First-principles data

a slab model of the orthorhombic Pca21 Hf0.5Zr0.5O2 (001) surface (free-standing, 2 cation layers) (polar axis along c, alternating Hf/Zr layers, substitution of 2 F for one O, 2 per face per 26 Å² cell, face polarity labels taken from the as-cut slab) was studied in r2SCAN+rVV10 (remark: not checked against measurements; the film left that phase as it relaxed, and what it became depends on the search), where its average Bader charge per cation in cation layer 1 from the P+ surface equals 2.77 e and its average Bader charge per cation in cation layer 2 from the P+ surface equals 2.77 e. Within rev-vdW-DF2, the reaction cyclo[CCHCHCHCH]* → cyclo[CCCHCHCH]* + H* on Mo/Si-terminated tetragonal MoSi2(110) (remark: not checked against measurements) is found to have a Δ_rE for separately adsorbed species of -0.57 eV. Within r2SCAN-D4//PBE0-D3(BJ), the gas-phase reaction In(OiPr) → InH + Me2CO (remark: not checked against measurements) is found to have a ΔH_298K for the reaction of 154.4 kJ/mol. The band of the symmetric C-H stretch of CH3 bonded to C (one mode per cell) at the reacting site after the step O-H* + Ru(EtCp)(dmpd) → O-Ru(EtCp)* + Hdmpd (dmpd = 2,4-dimethylpentadienyl) on alpha-cristobalite SiO2 (101) surface carrying 4.9 × 10¹⁴ single silanols/cm² (1.6 nm² per periodic cell) was studied in GGA-PBEsol (remark: the product may have lower forms), where its average length of the stretching bonds equals 1.103 Å. Within PBE0-D3(BJ)//ωB97X-D3(BJ), gaseous RuO2F2 (name: difluorodioxoruthenium) is found to have an electronic energy of the triplet state with respect to the singlet state of 0.12 eV. interstitial O in amorphous In-Ga-Zn oxide (In:Ga:Zn = 5:1:6) (at a site where it rests at charge 0 as a peroxide ion, with O bonded to In at 2.17 Å, Zn at 2.21 Å, In at 2.55 Å, and O bonded to In at 2.13 Å, In at 2.38 Å, In at 2.41 Å) was studied in HSE (remark: a learned potential made the glass; not checked against measurements, and a related check on crystals missed; a single hole may be bound too weakly; one site in one model), where its acceptor level (0/-1) below E_c equals 0.10 eV, its double acceptor level (-1/-2) below E_c equals 0.90 eV, its acceptor level (0/-1) above E_v equals 1.97 eV and its double acceptor level (-1/-2) above E_v equals 1.18 eV. bare AlN(10-10) following chlorine adsorption, 8.6 × 10¹⁴ cm⁻² Cl added (0.93 nm² slab cell) was studied in r2SCAN+rVV10 (remark: a rebuilt layer, which a real surface needn't reach; from a provisional projection), where its ⟨ICOHP⟩ of intact N–Al back bonds, before modification, surface N sites taking up 1 added Cl equals -6.81 eV and its mean ICOHP of the intact N–Al back bonds after modification, for surface N bonded to 1 added Cl equals -5.35 eV. Within PBEsol ΔSCF on r2SCAN+rVV10 geometries, a C atom (bonded to 2 H and 2 C) of intact adsorbed EtCOOH on clean TiN(100) surface (surface coverage 0.86 nm⁻²) (remark: its lab check passed, but had no case like this; at best metastable, as a reacted form is lower; the hole is probably overscreened in this small cell; a charge-transfer final state, so the main line may lie higher) is found to have a C 1s BE (vs. E_F, one-point calibration to experiment) of 286.89 eV. An O atom (bonded to 3 In and 1 Zn; 2.69 Å from the defect) at an O vacancy holding two H (charge 0; as two H on metals; the missing O was bonded to 3 In and 1 Zn; nearest metals In at 2.1 Å, In at 2.1 Å, In at 2.1 Å, In at 3.3 Å and In at 3.8 Å) in non-crystalline In–Ga–Zn oxide with [In]:[Ga]:[Zn] = 4:1:1 was studied in HSE06 on r2SCAN geometries (remark: such values missed their lab check; a learned potential made the glass; includes a lasting rearrangement of the glass), where its ¹⁷O quadrupolar coupling constant C_Q equals 2.40 MHz. charge-compensated Gd/Ge co-doped polar orthorhombic Hf0.5Zr0.5O2 (Pca2_1) with Gd on 12.5% and Ge on 6.25% of cation sites and vacancies on 3.12% of O sites (zero pressure, one Hf13Zr13Gd4Ge2O62 SQS) was studied in r2SCAN+rVV10, where its mass density equals 7.987 g/cm³ and its effective polar vibrational mode frequency equals 288 cm⁻¹. Within a mean-field microkinetic model on r2SCAN+rVV10//rev-vdW-DF2 (worse than guessing on published processes), thermally activated ALD of IrSi using IrH(PF3)4/SiH2Cl2 cycles on IrSi(011) terminated by silicon (cell edges b < a < c) (doses: 10 Pa for 2 s then 100 Pa for 10 s, with 5 s purges) (remark: this model missed its lab check; growth from the precursor alone may be false; saturation is unsure, as dense layers rebuild the surface; no growth of IrSi, with solid IrP2 favoured; that may be false, as this functional puts deposition too far uphill) is found to have a net Ir loading per cycle at T = 100 °C of 0.00 atoms/nm², a net Si loading per cycle at T = 100 °C of 0.00 atoms/nm², a net Ir loading per cycle at T = 200 °C of 0.00 atoms/nm² and a net Si loading per cycle at T = 200 °C of 0.00 atoms/nm². The metal atom (of those within 4 Å) whose 1s level changes most at an O vacancy (charge +2) in low-density non-crystalline InGaZnO4 (mass density 5.24 g/cm³) was studied in r2SCAN ΔSCF (remark: not checked against measurements; a learned potential made the glass; without the cell's charged background, about 0.2 eV higher per unit of positive charge; some sites aren't minima in HSE06; some sites include a lasting rearrangement of the glass), where its mean In 3d core-level binding-energy shift over 5 In sites (relative to the In mean in the defect-free film) equals 0.65 eV, its In 3d XPS binding-energy shift from the element's average in the defect-free film (lowest of 5 sites occupied by In) equals 0.34 eV and its In 3d core-level shift (CLS) from the mean In 3d BE of the defect-free film, maximum across the 5 sites that are In equals 1.18 eV. Within HSE06 on r2SCAN geometries, an H atom (neighbours Zn at 1.74 Å (which has 4 O), Zn at 1.76 Å (4 O); nearest O at 2.28 and 2.42 Å) with the most spin in its sphere at interstitial H (charge 0; as H on metal; nearest metals Zn at 1.7 Å, Zn at 1.8 Å, Ga at 2.9 Å, Ga at 3.0 Å and In at 3.1 Å) in non-crystalline In–Ga–Zn oxide with [In]:[Ga]:[Zn] = 1:4:1 (remark: a learned potential made the glass; the structure isn't a minimum in HSE06; this form is never the stable one in HSE06) is found to have an isotropic hyperfine coupling a_iso(¹H) of 864 MHz, a principal value of A(¹H) with the smallest magnitude of 861 MHz, a ¹H hyperfine coupling tensor principal component (intermediate in magnitude) of 864 MHz and a largest-magnitude principal value of the ¹H hyperfine tensor of 866 MHz. Within B2GP-PLYP-D3(BJ)//ωB97X-D3(BJ), the gas-phase dissociative electron attachment e⁻ + SiF3(OPh) → SiF2(OPh)⁻ + F (remark: not checked against measurements) is found to have a thermochemical threshold at 0 K of 4.61 eV. Within B3LYP-D4/C-PCM with no outer waters, [Co(CH3S)(H2O)5]⁺ in aqueous solution (octahedral, quartet, ligand bound by 1 thiol S; ligand, in any protonation state: methanethiolate) is found to have a bond length from Co to the ligand's thiol S of 2.301 Å, a shortest Co–O(water) distance of 2.185 Å and a maximum Co–O distance to coordinated water of 2.200 Å. Within RPBE on rescaled r2SCAN geometries, a free-standing 0.83 nm diameter [001] nanowire of CuAl2 in I4/mcm (18 atoms per repeat, as Al12Cu6, 300 K, current along the wire) (remark: not checked against measurements) is found to have a Sharvin conductance of 3.26 G₀, a ballistic conductance normalised to cross-sectional area of 0.451 ×10¹⁵ S/m², a per-area ballistic conductance ratio (G/A)/(G/A)_bulk of 0.399 and a σ/σ_bulk in the constant relaxation time approximation with τ = τ_bulk of 0.217.